We ran r²SCAN+U on InRhPuO6 [P-31c] and found that its ⟨V_Bader⟩(In) is 11.8 Å³, its ⟨V_Bader⟩(Rh) is 11.2 Å³, its ⟨V_Bader⟩(Pu) is 14.0 Å³ and its ⟨V_Bader⟩(O) is 12.5 Å³.
When V₃S₄ [#176] is calculated with HSE06 hybrid DFT, the calculated energy gap is 1.1 eV.
When BaInGe [P3m1] is calculated with r2SCAN meta-GGA, the intraband plasma frequency is 3.38 eV, the rms electron group velocity at EF is 5.82 ×10⁵ m/s, the ρ0λ product is 25.5 ×10⁻¹⁶ Ω m², the minimum plasma frequency is 3.31 eV, the ωp,max is 3.41 eV and the resistivity × MFP along the best axis is 25.3 ×10⁻¹⁶ Ω m².
We ran r2SCAN meta-GGA on Ag3GaAl6 [P-3m1] and found that its bare intraband plasma frequency ħω_p is 7.68 eV, its smallest principal Drude plasma energy ħω_p is 6.32 eV, its lowest bulk plasmon energy is 13.03 eV, its localised surface plasmon Q factor (−ε1/ε2) for 633 nm light is 1.3, its solar energy absorption of an opaque layer is 15 % and its VLT (10 nm film) is 11 %.
We ran r2SCAN meta-GGA on LaYRh₂Ga₂ [#164] and found that its N(EF) is 0.57 per eV per atom.
When Zr4GaGe3 [Pm] is calculated with r2SCAN meta-GGA, the elastic stiffness constant C46 is 2.3 GPa.
When CaZn4Ge2 [P2/m] is calculated with r2SCAN meta-GGA, the ⟨V_Bader⟩(Ca) is 14.2 Å³, the ⟨V_Bader⟩(Zn) is 15.4 Å³ and the ⟨V_Bader⟩(Ge) is 24.1 Å³.
When Sr2ScPd3As4 [P-4m2] is calculated with r2SCAN meta-GGA, the lightness in the CIE L*a*b* color space is 65, the CIE 1976 a* coordinate is 0.00, the b* is -3 and the CIELAB chroma C* is 3.